First-principles data

| Crystal | Method | Remark | Result |
|---|---|---|---|
| melt-quenched amorphous 87.6ZnO–6.7Ga₂O₃–5.6Al₂O₃ (mol%) | r2SCAN with HSE06's shift | a learned potential made the glass | refractive index at 633 nm 1.965 |
| amorphous Si92B8 oxynitride with 18% N | r2SCAN+rVV10 | a learned potential made the glass | density 2.358 g/cm³; Young's modulus 82.6 GPa; mean coordination of the cations 3.89; mean bond length 1.632 Å; formation energy -2.51 eV/atom |
| melt-quenched amorphous Ge₃₂S₃₈Te₃₀ | r2SCAN with HSE06's shift | a learned potential made the glass | refractive index at 1550 nm 2.976 |
| amorphous Si80La20 oxynitride with 16% N | HSE | a learned potential made the glass | theoretical gap with tail states 5.01 eV |
| melt-quenched amorphous As₄₀Sb₂₀Se₄₀ | HSE | a learned potential made the glass | theoretical gap without tail states 1.81 eV |
| melt-quenched amorphous 46.7Al₂O₃–20Y₂O₃–33.3SiO₂ (mol%) | r2SCAN+rVV10 | a learned potential made the glass | density 3.567 g/cm³; Young's modulus 122 GPa; mean coordination of the cations 4.90; mean bond length 1.944 Å; formation energy -3.33 eV/atom |
| melt-quenched amorphous 66.3HfO₂–28.4SiO₂–5.3Ta₂O₅ (mol%) | r2SCAN+rVV10 | a learned potential made the glass | density 7.163 g/cm³; Young's modulus 115 GPa; mean coordination of the cations 5.56; mean bond length 1.993 Å; formation energy -3.41 eV/atom |
| melt-quenched amorphous Sb₂₁Si₁₅Te₆₄ | r²SCAN | a learned potential made the glass | static dielectric constant 26.3 |
| amorphous B43Al29Si28 oxynitride with 40% N | r²SCAN | a learned potential made the glass | static dielectric constant 5.82 |
| melt-quenched amorphous Si₀.₅₂Al₀.₄₈O₀.₇₀₄N₀.₇₀₄ | r2SCAN with HSE06's shift | a learned potential made the glass | theoretical Tauc gap 5.12 eV; refractive index at 633 nm 1.852 |
| amorphous Zr75La25 oxynitride with 20% N | r2SCAN with HSE06's shift | a learned potential made the glass | theoretical Tauc gap 3.48 eV; refractive index at 633 nm 2.316 |
| melt-quenched amorphous 52.9SiO₂–25.7B₂O₃–21.3Na₂O (mol%) | r²SCAN | a learned potential made the glass | static dielectric constant 4.59 |
| amorphous Si91Al9 oxynitride with 60% N | r2SCAN+rVV10 | a learned potential made the glass | density 2.902 g/cm³; Young's modulus 195 GPa; mean coordination of the cations 4.01; mean bond length 1.718 Å; formation energy -1.74 eV/atom |
| melt-quenched amorphous Sb₂₀Ge₁₄Se₅₀S₁₆ | r2SCAN with HSE06's shift | a learned potential made the glass | refractive index at 1550 nm 2.709 |
| amorphous La90Hf10 oxynitride with 8% N | r2SCAN+rVV10 | a learned potential made the glass | density 6.457 g/cm³; Young's modulus 79.5 GPa; mean coordination of the cations 6.14; mean bond length 2.425 Å; formation energy -3.47 eV/atom |
| amorphous Al70La30 oxide | r2SCAN with HSE06's shift | a learned potential made the glass | refractive index at 633 nm 1.807 |
| melt-quenched amorphous 59.8HfO₂–37.1ZrO₂–3.1Ta₂O₅ (mol%) | r2SCAN with HSE06's shift | a learned potential made the glass | theoretical Tauc gap 5.09 eV; refractive index at 633 nm 2.129 |
| melt-quenched amorphous Ge₃₀P₁₀Se₆₀ | r²SCAN | a learned potential made the glass | static dielectric constant 9.14 |
| melt-quenched amorphous 52.6ZrO₂–42.1TiO₂–5.3Nb₂O₅ (mol%) | r2SCAN with HSE06's shift | a learned potential made the glass | theoretical Tauc gap 4.24 eV; refractive index at 633 nm 2.265 |
| melt-quenched amorphous 36Al₂O₃–32Y₂O₃–22.2SiO₂–9.8La₂O₃ (mol%) | r²SCAN | a learned potential made the glass | theoretical gap with tail states 4.27 eV |
| melt-quenched amorphous 54.1PbO–8.1Bi₂O₃–37.8TeO₂ (mol%) | r²SCAN | a learned potential made the glass | static dielectric constant 21.2 |
| melt-quenched amorphous 83.5Al₂O₃–16.5HfO₂ (mol%) | r²SCAN | a learned potential made the glass | static dielectric constant 9.67 |
| melt-quenched amorphous Ge₂₉Ga₁₅S₅₆ | a learned potential | - | density 3.387 g/cm³; number density 41.23 atoms/nm³; mean coordination 2.958 |
| melt-quenched amorphous 66.7SiO₂–14.8CaO–12.7ZnO–5.8B₂O₃ (mol%) | r2SCAN with HSE06's shift | a learned potential made the glass | theoretical Tauc gap 5.95 eV; refractive index at 633 nm 1.548 |
| melt-quenched amorphous C₈₀Si₂₀ (2.097 g/cm3) | r2SCAN+rVV10 | a learned potential made the glass | Young's modulus 158 GPa; mean coordination 3.23; mean bond length 1.653 Å; formation energy 0.558 eV/atom; pressure -1.3 GPa |
| a-SiBOxNy (Si:B = 80:20, O:N = 89:11) | r2SCAN with HSE06's shift | a learned potential made the glass | theoretical Tauc gap 6.78 eV; refractive index at 633 nm 1.502 |
| amorphous C55B35Si10 at 2.907 g/cm³ | r²SCAN | a learned potential made the glass | static dielectric constant 13.0 |
| melt-quenched amorphous 42.7La₂O₃–16.2Nb₂O₅–29.1SiO₂–12Bi₂O₃ (mol%) | r²SCAN | a learned potential made the glass | static dielectric constant 19.8 |
| melt-quenched amorphous 47.2Al₂O₃–37.4HfO₂–15.4La₂O₃ (mol%) | r²SCAN | a learned potential made the glass | static dielectric constant 13.4 |
| melt-quenched amorphous Sb₅₁Te₄₉ | r2SCAN with HSE06's shift | a learned potential made the glass; this method failed a lab check: Tauc gap, between like materials | theoretical Tauc gap 0.545 eV |
| melt-quenched amorphous Si₀.₃₈Al₀.₃₇Y₀.₂₅O₀.₆₇₆N₀.₆₇₆ | r2SCAN+rVV10 | a learned potential made the glass | density 3.691 g/cm³; Young's modulus 157 GPa; mean coordination of the cations 4.65; mean bond length 1.984 Å; formation energy -2.30 eV/atom |
| melt-quenched amorphous Ge₁₈Se₅₀Te₃₂ | r2SCAN+rVV10 | a learned potential made the glass | density 4.736 g/cm³; Young's modulus 16.4 GPa; mean coordination 2.43; mean bond length 2.506 Å; formation energy -0.0584 eV/atom |